| formula | system | theory | remark | Y 3d5/2 binding energy (referenced to the vacuum level of the adsorbate-free surface, calibrated to one measured line) [eV] |
|---|---|---|---|---|
| bixbyite-phase Y2O3(111) after hydroxylation, with 3.1 OH/nm² in bridging positions | surface Y atom (bonded to 5 O, and to O of the adsorbate; 1.5 Å below the adsorbate-free surface's top heavy atom) beside reacted EtOH (split into C2H5O (on Y) and H (on O)), adsorbed at a surface density of 0.52 × 10¹⁴ per cm² | PBEsol ΔSCF on r²SCAN+rVV10 geometries | its lab check passed, but had no case like this; its calibration, in a metal, may not carry over; other products may be lower; less sure for a transition metal in a compound | 159.98 |